First-principles data

Compound & Symmetry & experimental value & Functional & Result \\
\hline
Ga4P2AsSb & R3m & - & DFT (PBE) & density 4.697 g cm⁻³; mean nearest-neighbour distance 2.439 Å; cell parameter a 4.063 Å; lattice constant c 39.87 Å; mean bond length between the Ga site and its 4 nearest neighbours 2.492 Å \\
InAuSb2 & P3m1 & - & DFT (PBE) & density 7.030 g cm⁻³; mean nearest-neighbour distance 2.742 Å; cell parameter a 4.383 Å; lattice constant c 7.884 Å; mean bond length between the Au site and its 4 nearest neighbours 2.717 Å \\
B1 rubidium iodide & - & density = 3.577 g/cm³ (single crystal, 240 K), a = 7.34 Å (rock-salt, 298 K, powder X-ray diffraction) & DFT (r2SCAN) & density 3.475 g cm⁻³; mean nearest-neighbour distance 3.702 Å; cell parameter a 7.404 Å; mean bond length between the Rb site and its 6 nearest neighbours 3.702 Å \\
SnGe2O6 & C222 & - & DFT (PBE) & density 3.567 g cm⁻³; mean nearest-neighbour distance 1.767 Å; cell parameter a 5.521 Å; unit-cell edge length b 9.859 Å; lattice constant c 6.158 Å; mean bond length between the Ge site and its 4 nearest neighbours 1.744 Å \\
TaVS5 & P2/m & - & DFT (PBEsol) & density 4.640 g cm⁻³; mean nearest-neighbour distance 2.290 Å; cell parameter a 4.616 Å; unit-cell edge length b 4.118 Å; lattice constant c 14.77 Å; conventional unit cell angle β 91.00 deg \\
BaCd3S4 & Pm-3m & - & DFT (PBE) & density 5.057 g cm⁻³; mean nearest-neighbour distance 2.914 Å; cell parameter a 5.828 Å; mean bond length between the S site and its 6 nearest neighbours 2.914 Å \\
GaIn & R-3m & - & DFT (PBE) & density 6.536 g cm⁻³; mean nearest-neighbour distance 3.081 Å; cell parameter a 3.365 Å; lattice constant c 14.35 Å; mean bond length between the Ga site and its 12 nearest neighbours 3.223 Å \\
Zn4CBr4 & I4/mmm & - & DFT (PBE) & density 5.827 g cm⁻³; mean nearest-neighbour distance 2.508 Å; cell parameter a 4.712 Å; lattice constant c 15.23 Å; mean distance between the Zn site and its first-shell neighbors 2.283 Å \\